First-principles data

Within PET-OMat-S (machine-learned potential), a neutral Mn vacancy in Ti2Mn3Si [P63/mmc] (36-atom cell, from the pure elements) is found to have a defect formation energy of 2.41 eV.
Within vdW-DF3-opt2, a neutral interstitial Cu atom (Cuᵢ) in TlLa₂NaTe₄ [P2/m] (32-atom cell, from the pure elements) (remark: doubtful: it includes the strain energy of another functional's geometry) is found to have a defect formation energy of 1.23 eV.
Within DFT-HSE06, a neutral missing C atom (Va_{C}) (next to 1 Mo, 3 Ta and 2 V) in MoVTa₄C₄ [P-1] (30-atom cell, from the pure elements) (remark: doubtful: it includes the strain energy of another functional's geometry) is found to have a defect formation energy of 0.28 eV.
A neutral missing Pt atom (v_{Pt}) in ordered W₀.₅Mo₀.₅Pt [P4/mmm] (32-atom cell, from the pure elements) was studied in DFT-HSE06 (remark: doubtful: it includes the strain energy of another functional's geometry), where its defect formation energy equals 3.23 eV.
Within GAM, a neutral Ru vacancy in VRu4Ge3 [I4/mmm] (32-atom cell, from the pure elements) (remark: doubtful: it includes the strain energy of another functional's geometry) is found to have a defect formation energy of 2.79 eV.
A neutral missing S atom (v_{S}) (site 1 of 5) in ordered SnPtS₃.₅Te₀.₅ [Cm] (24-atom cell, from the pure elements) was studied in mBEEF (remark: doubtful: it includes the strain energy of another functional's geometry), where its defect formation energy equals 1.48 eV.
Within PET-OMAD-S (machine-learned potential), a neutral Zr vacancy (site 2 of 2) in Hf4Zr3C7 [R-3m] (42-atom cell, from the pure elements) is found to have a defect formation energy of 9.39 eV.
Within DFT-PBEsol, a neutral Zn vacancy (site 2 of 3) in MgZn3S3Te [Pm] (32-atom cell, from the pure elements) is found to have a defect formation energy of 2.94 eV.
A neutral Ag interstitial in CaPd2Ag4 [I4/mmm] (28-atom cell, from the pure elements) was studied in DFT-HSE06 (remark: doubtful: it includes the strain energy of another functional's geometry), where its defect formation energy equals 2.84 eV.
Within DFT-r2SCAN, a neutral Se interstitial in Y8P3Se4S [R-3m] (32-atom cell, from the pure elements) is found to have a defect formation energy of 2.40 eV.
Within DFT-r2SCAN, a neutral missing Cu atom (v_{Cu}) in HgCuAgGeSe₄ [I-4] (32-atom cell, from the pure elements) is found to have a defect formation energy of 0.57 eV.
A neutral missing Cs atom (v_{Cs}) (site 1 of 3) in ordered Cs₁.₅K₀.₅S [P-4m2] (24-atom cell, from the pure elements) was studied in DFT (LDA) (remark: doubtful: it includes the strain energy of another functional's geometry), where its defect formation energy equals 2.73 eV.
A neutral Se-on-Ge antisite (Se_{Ge}) in Ni₃GeSe₄ [I-42m] (32-atom cell, from the pure elements) was studied in DFT-r2SCAN, where its defect formation energy equals 1.29 eV.
A neutral Ir-on-Mn antisite (Ir_{Mn}) in SnIrMnTi [F-43m] (32-atom cell, from the pure elements) was studied in DFT-r2SCAN (remark: doubtful: the cells may be in different spin or electronic states, so their differences needn't come from the stated change), where its defect formation energy equals 0.48 eV.
A neutral Te vacancy in ScTe [P4/nmm] (32-atom cell, Sc-rich) was studied in PET-MAD-S 1.6 (machine-learned potential), where its defect formation energy equals 1.26 eV.
A neutral O vacancy (site 1 of 6) in CdZn2O3 [Pm] (24-atom cell, from the pure elements) was studied in SevenNet-0+D3(BJ) (machine-learned potential), where its defect formation energy equals 3.19 eV.
A neutral interstitial Xe atom (Xeᵢ) in RuLa [P6₃/mmc] (32-atom cell, from the pure elements) was studied in DFT-HSE06 (remark: doubtful: it includes the strain energy of another functional's geometry), where its defect formation energy equals 6.42 eV.
Within DFT-HSE06, a neutral missing Ca atom (v_{Ca}) in Al₂Zn₂Ca [I4/mmm] (25-atom cell, from the pure elements) (remark: doubtful: it includes the strain energy of another functional's geometry) is found to have a defect formation energy of 3.22 eV.
A neutral Sn-on-Ca antisite (site 1 of 4) in Ca7Sn2GeN2 [Cmmm] (24-atom cell, from the pure elements) was studied in optB86b-vdW (remark: doubtful: it includes the strain energy of another functional's geometry), where its defect formation energy equals 1.52 eV.
A neutral missing F atom (v_{F}) (site 3 of 5) in AgBaF₅ [P-1] (28-atom cell, from the pure elements) was studied in DFT-PBEsol (remark: doubtful: a label or description may not fit the structure that was computed), where its defect formation energy equals 1.81 eV.
A neutral P vacancy in Y2PTe [R-3m] (28-atom cell, from the pure elements) was studied in DFT (LDA) (remark: doubtful: it includes the strain energy of another functional's geometry), where its defect formation energy equals 4.47 eV.
A neutral Ag-on-Ga antisite (Ag_{Ga}) (site 1 of 2) in SnGa₃Ag₁₂ [P4/mmm] (32-atom cell, from the pure elements) was studied in DFT-HSE06 (remark: doubtful: it includes the strain energy of another functional's geometry), where its defect formation energy equals -0.13 eV.
Within DFT-HSE06, a neutral B interstitial in Pt5Cu6 [P1] (33-atom cell, Pt-rich) (remark: doubtful: it includes the strain energy of another functional's geometry) is found to have a defect formation energy of 0.01 eV.
Within r2SCAN+D3(BJ), a neutral Ag vacancy (site 2 of 5) in Ag5Al7 [Pm] (24-atom cell, Al-rich) is found to have a defect formation energy of 0.75 eV.
Within N12, a neutral missing Ge atom (v_{Ge}) (site 7 of 10) in Ge₅Si₂ [Cm] (42-atom cell, Ge-rich) (remark: doubtful: it includes the strain energy of another functional's geometry) is found to have a defect formation energy of 2.75 eV.
A neutral native Al interstitial (Alᵢ) in AlGa₆AsSb₆ [Imm2] (28-atom cell, from the pure elements) was studied in DFT-PBEsol, where its defect formation energy equals 2.01 eV.
A neutral Rh-on-Zn antisite (Rh_{Zn}) (next to 4 Rh and 8 Zn) in Zn₅Cu₂Rh [C2/m] (32-atom cell, from the pure elements) was studied in DFT-HSE06 (remark: doubtful: it includes the strain energy of another functional's geometry), where its defect formation energy equals -0.53 eV.
A neutral Ga-on-Cu antisite (Ga_{Cu}) in ordered CuGaSe₀.₅Te₁.₅ [C2] (32-atom cell, from the pure elements) was studied in SG4 (remark: doubtful: it includes the strain energy of another functional's geometry), where its defect formation energy equals 1.16 eV.
A neutral missing Zn atom (v_{Zn}) in ZnCsAs [P-6m2] (36-atom cell, from the pure elements) was studied in DFT-r2SCAN, where its defect formation energy equals 2.20 eV.
A neutral Ga-on-Hf antisite (Ga_{Hf}) in Hf₂GaRbO₆ [P4/mmm] (30-atom cell, from the pure elements) was studied in MACE-MPA-0 (machine-learned potential), where its defect formation energy equals 6.73 eV.
Within PBEsol+D3(BJ), a neutral La-on-Mg antisite (La_{Mg}) (next to 4 La, 4 Mg and 6 Zn) in ordered Mg₁.₅Zn₁.₅La [R3m] (32-atom cell, from the pure elements) (remark: doubtful: it includes the strain energy of another functional's geometry) is found to have a defect formation energy of 0.71 eV.
Within vdW-DF-C09, a neutral missing Ni atom (Va_{Ni}) in AuNiV₂ [P4/mmm] (32-atom cell, from the pure elements) (remark: doubtful: it includes the strain energy of another functional's geometry) is found to have a defect formation energy of 2.27 eV.